Crystal, Case, Method, Remark, Result
monoclinic zirconium oxide, "Te_O, charge -1, spin 1/2, on the O site with 3 Zr at a mean 2.09 Å, about C1 symmetry, nucleus: O with 4 Zr at 2.11 to 2.28 Å, 2.11 Å from the atom with the most spin", DD-PBE0 on HSE06 geometries, -, isotropic ¹⁷O hyperfine coupling a 1.94 MHz; axial ¹⁷O hyperfine coupling b (A∥ = a + 2b) -6.47 MHz; quadrupole coupling eQVzz/h of ¹⁷O -0.53 MHz; net spin on the atom (in its Voronoi cell) 0.069 electrons
amorphous indium gallium zinc oxide with an atomic ratio of In:Ga:Zn = 2:3:1, "Zn atom (neighbours O at 1.96, 1.99, 2.04 and 2.18 Å; nearest metal Ga at 2.85 Å; 5.02 Å from the defect) at an O vacancy (charge +1; the missing O was bonded to 1 In and 2 Ga; nearest metals In at 1.4 Å, Ga at 2.0 Å, Ga at 2.4 Å, In at 3.3 Å and Zn at 3.5 Å)", HSE06 on r²SCAN geometries, not checked against measurements; a learned potential made the glass; the isotropic part lacks core polarization; this form is never the stable one in HSE06, isotropic ⁶⁷Zn hyperfine coupling 6.1 MHz; principal ⁶⁷Zn hyperfine value (smallest in size) 5.7 MHz; principal ⁶⁷Zn hyperfine value (middle in size) 5.8 MHz; principal ⁶⁷Zn hyperfine value (largest in size) 6.8 MHz
5-fold site on the GaF3(01-12) surface, "reaction Ga(acnac)2* + F* → Ga vacancy + GaF(acnac)2(g) (acnac = 4-iminopent-2-en-2-olate) at a top Ga atom (originally bonded to 5 F), 2.01 nm^2 surface supercell", ωB97M-V//r²SCAN+rVV10, not checked against measurements; a state may be metastable, desorption energy of the etch product 4.57 eV
LaCl3(10-10), "reaction La(Me2amd)3* → La vacancy + La(Me2amd)3(g) (Me2amd = N,N'-dimethylacetamidinate) at a top La atom (originally bonded to 8 Cl), 1.96 nm^2 surface supercell", rev-vdW-DF2//r²SCAN+rVV10, not checked against measurements; a state may be metastable, desorption energy of the etch product 3.71 eV
low-cristobalite SiO2(101) carrying 4.9 single (Q³) SiOH groups per 100 Å², "reaction O-InEt2* + H2O → O-InEt(OH)* + C2H6 (co-reactant's ligand exchange; following O-H* + InEt3 → O-InEt2* + C2H6; the grafted In is bonded to one O and one OH of the surface), slab area 1.63 nm² per cell", r²SCAN+rVV10, includes a rearrangement of the surface, zero-point correction to the adsorption energy before reaction 0.09 eV
"rearranged form of amorphous HfO2 with F, then modified (O replaced by 2 F: 1.7 per nm²)", "recoil ejection of HfF from the surface, kick along the outward normal to the group HfF as a whole, which has 5 Hf-O and 2 Hf-F bonds to the surface and whose Hf lies 3.35 Å below the highest atom, 1.19 nm² cell at 0 K, one trajectory after a recoil of 18.64 eV, the departing fragment being the kicked atoms with any ligands that hung on them, less any that have broken away", r²SCAN molecular dynamics, "may be off, as the trajectory didn't conserve energy well; a learned potential made the glass", kinetic energy of the departing fragment along the normal (at 119.86 fs) 4.09 eV; kinetic energy of the departing fragment along the normal (at 146.58 fs) 3.11 eV; kinetic energy of the departing fragment along the normal (at 176.03 fs) 2.83 eV; kinetic energy of the departing fragment along the normal (at 203.44 fs) 3.11 eV; kinetic energy of the departing fragment along the normal (at 235.34 fs) 2.88 eV; kinetic energy of the departing fragment along the normal (at 267.12 fs) 1.74 eV
gaseous Mo(cod)(CO), "name: carbonyl(1,5-cyclooctadiene)molybdenum", G0W0@ωB97X-D3(BJ)//ωB97X-D3(BJ), not checked against measurements, "binding energy of occupied level 1 (counted from the highest, with levels of like energy grouped) 6.2 eV; binding energy of occupied level 2 (counted from the highest, with levels of like energy grouped) 7.3 eV; binding energy of occupied level 3 (counted from the highest, with levels of like energy grouped) 7.7 eV; binding energy of occupied level 4 (counted from the highest, with levels of like energy grouped) 9.3 eV; binding energy of occupied level 5 (counted from the highest, with levels of like energy grouped) 9.5 eV; binding energy of occupied level 6 (counted from the highest, with levels of like energy grouped) 11.3 eV"
"fluorinated MgO(111), with 13.1 bridging F per nm²", "recoil ejection of MgF3 from the surface, MgF3 with its shared ligands kicked outward normal to the surface, its Mg bonded to 3 surface O atoms and its F atoms making 6 bonds to surface Mg, Mg 0.96 Å under the uppermost atom, 0.91 nm², 0 K", r2SCAN, on a coarse k-mesh that may miss the band edges, computed band gap of the slab (before the kick) 6.27 eV